First-principles data

formula & space group & system & theory & remark & result & observed \\
\hline
Ga$_{3}$K & F222 & neutral K monovacancy (V$_{K}$) (19-fold site), 24-atom cell, K-rich growth conditions & DFT (PBEsol) & - & ΔE$_{f}$ 0.95 eV & - \\
Cu$_{4}$Co$_{3}$ & R-3m & - & DFT (PBEsol) & - & elastic stiffness constant C$_{13}$ 104.5 GPa; elastic stiffness constant C$_{33}$ 334.3 GPa; elastic stiffness constant C$_{44}$ 66.81 GPa; largest atomic spin magnetic moment 1.582 Bohr magnetons; Poisson's ratio (Voigt–Reuss–Hill average) 0.319 & - \\
Al$_{3}$Zn$_{4}$(0001) slab & P6$_{3}$/m & 6.9-Å-thick slab & HLE17 & - & work function Φ 4.73 eV & - \\
Pt2AuAg3 & P-3m1 & (0001) surface, 14.1 Å film & DFT (PBEsol) & doubtful & work function Φ 5.06 eV & - \\
Hg$_{3}$Cs$_{2}$Se$_{4}$ & C2/m & - & DFT-LDA & - & calculated widest gap in the density of states around E$_{F}$ 0.972 eV; calculated HOMO-LUMO energy gap ΔE$_{HL}$ 0.972 eV & Hg3Cs2Se4 (Ibam): band gap 2.6 eV \\
Ga$_{10}$Rh$_{3}$IrBa$_{2}$ & Cm & - & HSE06 hybrid DFT & - & volume 20.1 Å3/atom & - \\
Sn$_{2}$Ni$_{3}$Zr$_{2}$(11-20) slab & R3m & 10.9-Å-thick slab & r2SCAN+rVV10 & - & DOS within ~0.2 eV of E$_{F}$ 0.663 states/eV per atom & - \\
Cu$_{3}$Pt$_{4}$ & I4/mmm & Ir substituting for Pt (Ir$_{Pt}$) (site 1 of 2), substituted fraction x = 1/20 & DFT-LDA & - & DOS within ~0.4 eV of E$_{F}$ 0.950 states/eV per atom & - \\
Au2Zn2In & I4/mmm & - & PET-OMat-S (machine-learned potential) & without LO-TO splitting & highest-frequency Γ mode without LO–TO splitting 173 1/cm & - \\
LiIn2BiSeS & Imm2 & - & optB88-vdW & - & calculated band gap 0.00 eV & - \\
Sr$_{2}$MgCd$_{3}$Sb$_{2}$Bi$_{2}$ & Cm & - & DFT (PBEsol) & - & volume 30.5 Å3/atom & - \\
Sc2NiAl & P4/mmm & - & DFT (PBEsol) & - & volume 17.1 Å3/atom & - \\
Au$_{3}$Pt(110) slab & Pmmm & 11.6-Å-thick slab & DFT (PBEsol) & - & DOS within ~0.2 eV of E$_{F}$ 0.416 states/eV per atom & - \\
SiSb$_{2}$Te$_{4}$ & R-3m & 2D sheet, layer count 1 & optPBE-vdW & - & cleavage energy 0.31 J/m² & - \\
SnAlZn$_{2}$Ba & I4mm & - & PET-MAD-S 1.6 (machine-learned potential) & - & G$_{Hill}$ 13.52 GPa; Young's modulus (Voigt–Reuss–Hill average) 36.96 GPa; elastic stiffness constant C$_{11}$ 85.25 GPa; elastic stiffness constant C$_{12}$ 17.45 GPa; elastic stiffness constant C$_{13}$ 32.88 GPa; elastic stiffness constant C$_{33}$ 79.48 GPa & - \\
Y2Ga3Al3 & R-3m & (0001) surface, 9.3 Å film & r2SCAN meta-GGA & - & work function Φ 3.60 eV & - \\
Al3InN4 & Pm-3m & - & DFT (PBEsol) & - & G$_{Hill}$ 168.1 GPa; Young's modulus (Voigt–Reuss–Hill average) 407.0 GPa; formation energy referenced to the Fm-3m phases of InN and AlN 255.5 meV atom⁻¹; Poisson's ratio (Voigt–Reuss–Hill average) 0.211; v$_{L}$ (polycrystal) 9.184 km/s; aggregate shear-wave velocity V$_{S}$ 5.559 km/s & - \\
lacunar spinel AlMo$_{4}$S$_{8}$ & F-43m & W substituting for Mo (W$_{Mo}$), substituted fraction x = 1/8 & AM05 & - & DOS within ~0.4 eV of E$_{F}$ 0.519 states/eV per atom; net spin magnetization integrated over the cell 0.000 Bohr magnetons; largest atomic spin magnetic moment 0.001 Bohr magnetons & - \\
NbCl$_{3}$Br & C2/m & neutral Br self-interstitial (Br$_{i}$), supercell of 30 atoms & DFT-LDA & - & calculated HOMO-LUMO energy gap ΔE$_{HL}$ 0.235 eV & - \\
Nb$_{2}$HfC$_{3}$ & P-3m1 & Zr substituting for Nb (Zr$_{Nb}$), substituted fraction x = 1/8 & PET-MAD-S 1.6 (machine-learned potential) & - & ΔE$_{sub}$ -0.60 eV & - \\
zinc-blende ZnTe & - & Ge substituting for Te (Ge$_{Te}$), substituted fraction x = 1/16 & DD-RSH-CAM & doubtful & net spin magnetization integrated over the cell 0.250 Bohr magnetons; largest atomic spin magnetic moment 0.057 Bohr magnetons & - \\
ZnLi$_{2}$SiS$_{2}$Te$_{2}$ & C2 & - & DFT (PBEsol) & - & enthalpy of formation -0.73 eV/atom & - \\
CoTiSi & C2/m & - & HSE06 hybrid DFT & - & DOS within ~0.4 eV of E$_{F}$ 0.408 states/eV per atom & - \\
PdFeLa$_{2}$O$_{6}$(11-20) slab & R-3 & 5.6-Å-thick slab & DFT (PBEsol) & not the ground state & largest atomic spin magnetic moment 2.761 Bohr magnetons & - \\
Ta6W5Al & Immm & (001) surface, 13.6 Å film & EAM (force field) & - & γ$_{surf}$ 2.33 J/m² & - \\
AlCu$_{2}$Pt$_{4}$Ru & P4/mmm & - & optB88-vdW & - & DOS within ~0.4 eV of E$_{F}$ 0.933 states/eV per atom & - \\
AlPd$_{6}$Ta & P4/mmm & neutral O at an interstitial site (O$_{i}$), supercell of 32 atoms & DFT-LDA & - & DOS within ~0.4 eV of E$_{F}$ 0.331 states/eV per atom & - \\
In3B3P5As & P3m1 & Ge substituting for In (site 2 of 3), 1 in 9 & DFT-LDA & doubtful: it includes the strain energy of another functional's geometry & ΔE$_{sub}$ 0.05 eV & - \\
NbNi2 & Cmcm & - & MACE-MPA-0 (machine-learned potential) & - & volume 13.4 Å3/atom & - \\
RhMn3Se8 & P-3m1 & - & r2SCAN+rVV10 & - & enthalpy of formation -0.64 eV/atom & - \\
InPd$_{4}$Sr & F-43m & neutral Pd-on-Sr antisite (Pd$_{Sr}$), 24-atom cell, chemical potentials of the pure elements & HSE06 hybrid DFT & doubtful: it includes the strain energy of another functional's geometry & ΔE$_{f}$ 2.21 eV & - \\
Zn$_{3}$PbS$_{4}$ & P-43m & In substituting for Pb (In$_{Pb}$), substituted fraction x = 1/4 & PBEsol+U & - & calculated widest gap in the density of states around E$_{F}$ 0.663 eV; calculated HOMO-LUMO energy gap ΔE$_{HL}$ 0.000 eV & - \\